First-principles data

the gas-phase dissociative electron attachment e⁻ + Te(SiMe3)Cl → Te(SiMe3)⁻ + Cl was studied in ωB97M-V//ωB97X-D3(BJ) (remark: not checked against measurements), where its thermochemical reaction threshold ΔE(0 K) equals 0.46 eV.
Within PBE0-D3(BJ)//ωB97X-D3(BJ), the OsCl3 + Cl⁻ channel of DEA to gaseous OsCl4 (remark: not checked against measurements; a ground state's spin is unsure) is found to have a thermochemical reaction threshold ΔE(0 K) of -0.62 eV.
Within r2SCAN-D4//ωB97X-D3(BJ), the gas-phase dissociative ionization e⁻ + Pd(allyl)(OH) → Pd(OH)⁺ + allyl + 2 e⁻ (remark: not checked against measurements) is found to have a thermochemical reaction threshold ΔE(0 K) of 11.70 eV.
Within PBE0-D3(BJ)//ωB97X-D3(BJ), the gas-phase dissociative electron attachment e⁻ + Ru(MeCp)(NH2) → Ru(NH2)⁻ + MeCp (remark: not checked against measurements; a ground state's spin is unsure) is found to have a thermochemical reaction threshold ΔE(0 K) of 3.61 eV.
the gas-phase dissociative electron attachment e⁻ + HtBu-amd → CH3C(NH)NC(CH3)3 + tBu⁻ (parent molecule: N,N'-di-tert-butylacetamidine) was studied in PBE0-D3(BJ)//ωB97X-D3(BJ) (remark: not checked against measurements), where its thermochemical reaction threshold ΔE(0 K) equals 3.35 eV.
the gas-phase dissociative ionization e⁻ + Sn(tBu)(NMe2)3 → Sn(tBu)(NMe2)2 + NMe2⁺ + 2 e⁻ was studied in r2SCAN-D4//ωB97X-D3(BJ) (remark: not checked against measurements; a ground state's spin is unsure; the ion is taken intact, though it has a lower isomer), where its thermochemical reaction threshold ΔE(0 K) equals 10.63 eV.
the gas-phase dissociative ionization e⁻ + GaMe2(OiPr) → GaMe(OiPr)⁺ + CH3 + 2 e⁻ was studied in ωB97M-V//ωB97X-D3(BJ) (remark: not checked against measurements), where its thermochemical reaction threshold ΔE(0 K) equals 9.53 eV.
Within PBE0-D3(BJ)//ωB97X-D3(BJ), the polar dissociation of an isolated Si(SiCl3)Cl2 molecule to SiCl2⁺ and SiCl3⁻ by electron impact (remark: not checked against measurements) is found to have a thermochemical reaction threshold ΔE(0 K) of 8.35 eV.
the GaCl(AsH3) + Cl⁺ + 2e⁻ channel in the electron ionization of gas-phase GaCl2(AsH3) was studied in B2GP-PLYP-D3(BJ)//ωB97X-D3(BJ) (remark: not checked against measurements), where its thermochemical reaction threshold ΔE(0 K) equals 15.14 eV.
Within B2GP-PLYP-D3(BJ)//ωB97X-D3(BJ), the InFBr + Br⁺ + 2e⁻ channel in the electron ionization of gas-phase InFBr2 (remark: not checked against measurements) is found to have a thermochemical reaction threshold ΔE(0 K) of 14.78 eV.
Within ωB97M-V//ωB97X-D3(BJ), the reaction SnOBr(g) + e⁻ → SnO⁺(g) + Br(g) + 2e⁻ (remark: not checked against measurements) is found to have a thermochemical reaction threshold ΔE(0 K) of 10.83 eV.
Within PBE0-D3(BJ)//ωB97X-D3(BJ), the gas-phase dissociative electron attachment e⁻ + B(vinyl)Cl2 → B(vinyl)Cl⁻ + Cl (remark: not checked against measurements; a ground state's spin is unsure) is found to have a thermochemical reaction threshold ΔE(0 K) of 4.57 eV.
Within r2SCAN-D4//ωB97X-D3(BJ), the gas-phase dissociative ionization e⁻ + ZnEt(NH2) → Zn(NH2) + C2H5⁺ + 2 e⁻ (remark: not checked against measurements) is found to have a thermochemical reaction threshold ΔE(0 K) of 11.02 eV.
the gas-phase dissociative electron attachment e⁻ + MoClBr4 → MoBr4 + Cl⁻ was studied in ωB97M-V//ωB97X-D3(BJ) (remark: not checked against measurements), where its thermochemical reaction threshold ΔE(0 K) equals -1.92 eV.
the gas-phase dissociative electron attachment e⁻ + C2H3Cl → C2H3 + Cl⁻ (parent molecule: chloroethylene) was studied in CCSD(T)//ωB97X-D3(BJ) (remark: not checked against measurements), where its thermochemical reaction threshold ΔE(0 K) equals 0.46 eV.
the gas-phase dissociative ionization e⁻ + SiMeF3 → SiF3 + CH3⁺ + 2 e⁻ was studied in B2GP-PLYP-D3(BJ)//ωB97X-D3(BJ) (remark: not checked against measurements), where its thermochemical reaction threshold ΔE(0 K) equals 14.05 eV.